Simulation summary

We ran HSE06 on r2SCAN geometries on an O atom (bonded to 1 In and 3 Zn; 3.09 Å from the defect) at an O vacancy (charge 0; the missing O was bonded to 1 Ga and 2 Zn; nearest metals Ga at 1.5 Å, Zn at 1.7 Å, Zn at 2.8 Å, In at 3.1 Å and Ga at 3.6 Å) in low-density amorphous InGaZnO4 (4.75 g/cm³) (remark: such values missed their lab check; a learned potential made the glass) and found that its NQCC C_Q for ¹⁷O is -2.30 MHz.